DFT results

According to r2SCAN+rVV10, an Cu adatom on suspended graphene with a double vacancy in which 4 of the edge carbons are substituted by O (transition-state structure for through-plane migration across the sheet) has a deformation energy of the sheet of 0.02 eV.
At the PBEsol on rescaled r2SCAN geometries level, a freestanding 1.41-nm-thick (110)-oriented thin film of cubic Nb [#229] (thickness of 6 atomic planes) (remark: this method missed its lab check on elements' work functions) shows a work function of 4.62 eV.
According to ωB97M-V//ωB97X-D3(BJ), the gas-phase dissociative ionization e⁻ + Fe(C2H4)(CO)4 → Fe(CO)4 + C2H4⁺ + 2 e⁻ (remark: not checked against measurements; the double hybrid and the other functionals disagree; a ground state's spin is unsure) has a thermochemical onset at 0 K of 11.34 eV.
At the hybrid DFT (HSE06) level, C on P's site in In4AsP3 [P-43m] (an ordered alloy) shows a d_NN(C–In) at q = -1 of 2.22 Å and a C displacement from the ideal lattice site, charge state -1 of 0.01 Å.
According to RPBE//rev-vdW-DF2, the reaction CCHCHCHC* → CHCHCHC* + C* on Ru(0001) precovered with 3.9 N per nm² (1.02 nm² cell) (remark: the layer rearranges into a higher form than its reference, and a lower one may exist; the search may have missed a lower arrangement of the layer) has a forward barrier E_a,fwd, referenced to the adsorbed reactant of 1.85 eV, an activation barrier for the back reaction starting from separately adsorbed products of 0.63 eV and a TS energy shift, covered minus clean surface, gas-referenced of 1.21 eV.
According to rev-vdW-DF2, benzotriazole adsorbed on bare Cu(111) (coverage 1.14 per nm², intact) (remark: the same calculation in r2SCAN+rVV10 missed its lab check) has an E_ad (negative values indicate attraction to the surface) of -0.85 eV.
According to r2SCAN+SOC, orthorhombic TaPd2 [#71] (remark: not checked against measurements) has an aa component of the squared intraband plasma frequency, (ħω_p,aa)² of 40.0 eV², a ħ²ω_p² (Drude, E ∥ b) of 35.6 eV² and a c-axis Drude plasma energy squared of 13.3 eV².
According to DFT-PBEsol, Ni3Sn-type MoRh3 (remark: not checked against measurements) has a dimensionless electron–phonon coupling λ_el-ph of 0.414, a transport electron-phonon coupling constant λ_tr along a of 0.391, a transport electron-phonon coupling constant λ_tr along c of 0.406 and an ω_log of 22.1 meV.
According to rev-vdW-DF2//r2SCAN+rVV10, MoO2Cl2 adsorbed on a full inhibitor layer of acetic acid (bound by AcOH → C2H3O* + O* + ½ H2; 3.9 per nm²) on bare Mo(110) surface (A = 1.54 nm² per cell) (remark: not checked against measurements) has an adsorption energy for molecular (undissociated) adsorption, negative if favourable of -1.71 eV.
At the PBEsol on HSE06 geometries level, a vacancy of In next to a vacancy of O in InGaZnO4 [P2/m] (Ga and Zn ordered in rows, charge 0, spin 1/2, on the In site with 6 O at a mean 2.19 Å and the O site with 3 In and 1 Zn at a mean 2.12 Å, about Cs symmetry, nucleus: Zn with 5 O at 1.97 to 2.20 Å, 2.02 Å from the atom with the most spin) (remark: the isotropic part lacks core polarization) shows an a_iso(⁶⁷Zn) of -25.1 MHz and a ⁶⁷Zn anisotropic hyperfine constant b (A∥ = a + 2b) of 6.69 MHz.
According to rev-vdW-DF2, CHC-covered Al-terminated θ-CuAl2(001) (in-plane cell area 1.46 nm²) (remark: the surface itself rearranges; lies above a mixture of thinner and denser layers in rev-vdW-DF2; may be far too high, as forms that rebuild the surface were set aside; the thin slab's top layer has slid) has a work function at an adsorbate density of 6.8 nm⁻² of 3.53 eV and an average Bader charge per adsorbate at a coverage of 6.8 nm⁻² of -2.55 e.
According to PBEsol (partly with r2SCAN force constants) + T-matrix and Boltzmann transport, substitutional calcium on the tin site in rutile SnO2 [#136] (-2 charge state, excluding phonon scattering by free carriers, isotropic average) (remark: the same calculation in r2SCAN missed its lab check on dopants that give free carriers; the defect's scattering is probably a little low) has a κ_L at 300 K with 1 × 10¹⁷ defects/cm³ of 38.4 W/mK, a κ_L at 300 K with 1 × 10¹⁸ defects/cm³ of 38.3 W/mK, a κ_L at 300 K with 1 × 10¹⁹ defects/cm³ of 37.3 W/mK, a lattice thermal conductivity (LTC) with 1 × 10^20 defects/cm^3 at T = 300 K of 30.9 W/mK and a phononic thermal conductivity at 300 K with 1 × 10²¹ defects per cubic centimetre of 16.3 W/mK.
At the HSE06 (partly with r2SCAN force constants) + T-matrix and Boltzmann transport level, C on O's site in wurtzite ZnO [P63mc] (neutral, 2 unpaired electrons, 1e20 defects/cm³) (remark: the same calculation in r2SCAN missed its lab check; leaves out scattering by the defect's spin or reorientation; the change in the bonds probably reaches beyond the atoms calculated; from a small supercell, whose images affect the defect strongly) shows an average phonon-defect relaxation rate 1/τ at 1.5 THz, mass mismatch only of 0.0025 ns⁻¹, an average phonon-defect relaxation rate 1/τ at 2 THz, mass mismatch only of 0.0075 ns⁻¹, an average phonon-defect relaxation rate 1/τ at 3 THz, mass mismatch only of 0.056 ns⁻¹ and an average phonon-defect relaxation rate 1/τ at 4 THz, mass mismatch only of 0.062 ns⁻¹.
At the HSE06 ΔSCF on r2SCAN+rVV10 geometries level, a surface N atom (bonded to H and Si, and to Si of the adsorbate; donating an H bond to N; 0.1 Å above the adsorbate-free surface's top heavy atom) beside the adsorbed product of the step N-H* + SiH(NMe2)3 → N-SiH(NMe2)2* + HNMe2 on β-Si3N4(0001) with 6.0 NH2 and 6.0 NH per nm² (coverage 0.67 per nm²) (remark: its lab check passed, but had no case like this; the product may have lower forms) shows a N 1s binding energy (referenced to the vacuum level of the adsorbate-free surface, calibrated to one measured line) of 401.40 eV and a nitrogen 1s core-electron binding energy shift (ΔCEBE) from the same level in the substrate of 0.97 eV.
According to RPBE//rev-vdW-DF2, the reaction CH2OH* → CH2* + OH* on Ir(111) (remark: further bonds break past the saddle) has a forward barrier E_a,fwd, referenced to the adsorbed reactant of 0.70 eV.
According to HSE06 ΔSCF on r2SCAN+rVV10 geometries, a surface Hf atom (bonded to 6 O, and to C of the adsorbate; 1.9 Å below the adsorbate-free surface's top heavy atom) beside intact adsorbed GaEt3 on hydroxylated monoclinic HfO2(-111), with 2.3 terminal OH and 2.3 bridging OH per nm² (coverage 0.76 per nm²) (remark: its lab check passed, but had no case like this; its calibration, in a metal, may not carry over; less sure for a transition metal in a compound) has a Hf 4f7/2 binding energy (referenced to the vacuum level of the adsorbate-free surface, calibrated to one measured line) of 21.48 eV.
At the transition-state theory on ωB97M-V//r2SCAN+rVV10 level, the reaction Al(CH3)3(g) + H* → Al(CH3)2* + CH4(g) (exchange with a surface group; the molecule's C atom bonds to the surface group's H atom, and the rest of the molecule stays on the surface) at a surface Ga atom on H-terminated GaN(0001) (H adatoms at 0.75 per surface atom, 1.05 nm² cell) (remark: not checked against measurements; other bonds change too) shows a lg(r/s⁻¹) per free surface site, gas → TS, 1 Torr, 700 °C of -4.2, a lg(r/s⁻¹) per free surface site, gas → TS, 1 Torr, 900 °C of -3.5 and a lg(r/s⁻¹) per free surface site, gas → TS, 1 Torr, 1100 °C of -3.0.
At the optB88-vdW//rev-vdW-DF2 level, the HF/Co(0001) adsorption system (remark: the same calculation in rev-vdW-DF2 missed its lab check) shows an adsorption energy, with more negative values meaning stronger binding of -0.19 eV.
According to ωB97M-V/SMD//B3LYP-D4 with no outer waters, aqueous [Ta(C3H2O4)(OH)3(H2O)] (distorted octahedral, singlet, ligand bound by 2 carboxyl O; ligand, in any protonation state: malonate) has a HOMO level of -10.367 eV, an ε_LUMO (orbital may be diffuse) of 0.627 eV, a continuum solvation energy of -180.0 kJ/mol and a total dipole μ_tot of 13.06 D.
According to hybrid DFT (HSE06), an N vacancy near the interface of pseudomorphic Al0.25Ga0.75N on GaN(0001) (4.2 Å into the GaN from interface 1, the Ga face, (0001), of GaN against Al0.25Ga0.75N, at a site bonded to 4 Ga) (remark: one site in one model; a metastable level; this method missed its lab check) has a vertical CTL from q = +2 to q = +1 with respect to the GaN VBM of 1.36 eV, an ionic relaxation energy in charge state +1 after a vertical transition from charge state +2 of 0.94 eV, a vertical CTL from q = +1 to q = +2 with respect to the GaN VBM of -0.33 eV, an ionic relaxation energy in charge state +2 after a vertical transition from charge state +1 of 0.75 eV and a total mass-weighted displacement, +2/+1 of 3.7 amu^½ Å.
At the rev-vdW-DF2//r2SCAN+rVV10 level, acetic acid adsorbed on Ge(100)-(2×1), with one H on each dimer atom (intact molecule, surface coverage 0.78 nm^-2) (remark: not checked against measurements) shows an E_ad (negative values indicate attraction to the surface) of -0.32 eV.
At the harmonic transition-state theory on optB88-vdW//rev-vdW-DF2 level, the reaction Si2H6* → 2 SiH3* on Si-terminated C54-TiSi2(111) precovered with 4.4 CH3CH(CH3)O per nm² (in-plane cell area 1.36 nm²) (remark: the same calculation in rev-vdW-DF2 missed its lab check on clean surfaces' barriers; the layer has a lower arrangement that the search missed; the surface itself rearranges; counts from the reactant's rearranged layer; the top may be too high, as its layer is in a higher form than the reactant's; the search may have missed a lower arrangement of the layer; only an estimate, as no saddle converged) shows a base-10 logarithm of the reaction probability per incident gas molecule at 300 °C, if not blocked by the layer of -16.9.
At the a collision-limit estimate on ωB97M(2)//PBE0-D3(BJ) level, the gas-phase reaction ZnMe(NEt2) → Zn(NEt2) + Me (remark: not checked against measurements) shows a log10 of an upper bound on the high-pressure rate constant in s⁻¹ at 200 °C of -17.8, a log10 of an upper bound on the high-pressure rate constant in s⁻¹ at 300 °C of -11.5 and a log10 of an upper bound on the high-pressure rate constant in s⁻¹ at 400 °C of -7.1.
At the ωB97M-V//r2SCAN+rVV10 level, the etch reaction HfF4(s) + 3 CH3COOH(g) → HfF(CH3COO)3(g) + 3 HF(g) of HfF4 (bulk) [C2/c] (remark: only r2SCAN+rVV10 has a lab check's verdict) shows an energy of the overall reaction per atom removed of 2.78 eV.
According to RPBE//rev-vdW-DF2, the AlH2* + NiCl2* → AlH2Cl* + NiCl* step on the (110) surface of NiAl with mixed Al/Ni termination (remark: the saddle is only one stage's, and another may be higher; DFT didn't follow the whole path) has an activation energy relative to the separately adsorbed reactants of 0.21 eV.
At the DFT-PBEsol level, the band of the bend of GeH bonded to three Si (2 modes per cell) at the reacting site before the step H* + H* → H2(g) (at the two atoms of one dimer (Si-H and Ge-H)) on slab of Si(001) with an otherwise unterminated 2×1 surface (in-plane cell area of 2.4 nm²) shows a harmonic vibrational frequency (intensity-weighted average) of 533 cm⁻¹.
At the optB86b-vdW on r2SCAN geometries level, Ir on Rh's site in Rh [Fm-3m] (remark: not checked against measurements) shows an Ir defect formation energy (reference: elemental bulk Ir) of -0.09 eV.
According to PBE0-D3(BJ) on r2SCAN+rVV10 geometries, the reaction Si-H + HF → Si-F + H2 of one molecule with one Si-H bond in Si44N62H26 supercell representing amorphous SiN:H with 20 at% H (one typical 1.47 Å bond, first coordination shell of the target Si: 1 × H at 1.47 Å and 3 × N at 1.72, 1.75, 1.85 Å, leaving H 1-fold coordinated by Si) (remark: barely checked against measurements; the glass is a bond-switching model; other bonds change too; probably about 0.2 eV too low, to judge by coupled cluster on molecules) has an activation energy relative to the molecule's lowest-energy state next to the bond of 1.52 eV.
At the DFT-PBEsol level, substitutional O (O_Si) in the off-centre configuration in cubic CoSi2 [#225] (remark: not checked against measurements) shows a defect formation energy relative to the lowest-energy O site at the Co-rich limit where a native defect becomes spontaneous of 1.65 eV, a defect formation energy relative to the lowest-energy O site at the Si-rich limit where a native defect becomes spontaneous of 2.83 eV and a formation energy relative to the most stable O site, at the midpoint of the chemical potential range of 2.19 eV.
According to r2SCAN+rVV10, NO adsorbed on bare bixbyite-structured Y2O3(111) (intact molecule, surface coverage 0.52 nm^-2) has a deformation energy of the surface of 0.05 eV, an adsorbate distortion energy of 0.01 eV, an interaction energy between the distorted adsorbate and distorted surface of -0.69 eV, a nonlocal dispersion contribution to the adsorption energy of -0.11 eV, a ΔZPVE upon adsorption of 0.04 eV and a highest adsorbate harmonic frequency of 1839 cm⁻¹.
According to hybrid DFT (HSE06), substitutional silicon on the dysprosium site in C-type Dy2O3 (Wyckoff 24d, CN = 6 (O), d_avg = 2.28 Å) (remark: this method missed its lab check on levels) has an emission bandwidth at 300 K for hole capture by a center of charge 0 of 0.60 eV.
According to transition-state theory on optB88-vdW//r2SCAN+rVV10, the reaction O-H* + MoO2Cl2 → O-MoO2Cl* + HCl at a full inhibitor layer of 3-hexyne (bound by hexyne + H* → C6H11*; 2.7 per nm²) on a-TiO2 with a surface OH coverage of 4.1 per nm² (surface cell area 1.46 nm², p = 10 Pa) (remark: not checked against measurements; an unconfirmed saddle; one patch of a glass that a learned potential made; with estimated vibrations) has an activation energy for reaction out of the adsorbed state from the Arrhenius equation at 400 °C of 0.13 eV, a log10 of the rate constant from the adsorbed state in s⁻¹ at 400 °C of 12.2, a log10(k_rev/s⁻¹) at 400 °C of 13.0 and a log10 of the reactive sticking coefficient at 400 °C of -1.3.